Simulation summary

Sr2RuAuN (space group P4/mmm) was studied in r²SCAN (remark: metallic, and in good metals electrons carry most of the heat), where its bulk over shear modulus equals 1.94, its longitudinal sound speed equals 4.17 km/s, its transverse sound speed equals 2.31 km/s, its mean sound speed equals 2.57 km/s, its Debye temperature equals 273 K and its minimum lattice thermal conductivity equals 0.62 W/(m K). NdCuIn (space group P-62m) was studied in r²SCAN (remark: metallic, and in good metals electrons carry most of the heat), where its bulk over shear modulus equals 2.80, its longitudinal sound speed equals 3.72 km/s, its transverse sound speed equals 1.83 km/s, its mean sound speed equals 2.05 km/s, its Debye temperature equals 217 K and its minimum lattice thermal conductivity equals 0.52 W/(m K). Er$_{2}$O$_{2}$S (erbium oxysulfide) (space group P-3m1) was studied in r²SCAN, where its bulk over shear modulus equals 1.79, its longitudinal sound speed equals 5.33 km/s, its transverse sound speed equals 3.01 km/s, its mean sound speed equals 3.35 km/s, its Debye temperature equals 398 K and its minimum lattice thermal conductivity equals 1.0 W/(m K). Within r²SCAN, AgScS$_{2}$ (space group C2/m) is found to have a bulk over shear modulus of 3.37, a longitudinal sound speed of 4.50 km/s, a transverse sound speed of 2.08 km/s, a mean sound speed of 2.34 km/s, a Debye temperature of 252 K and a minimum lattice thermal conductivity of 0.63 W/(m K).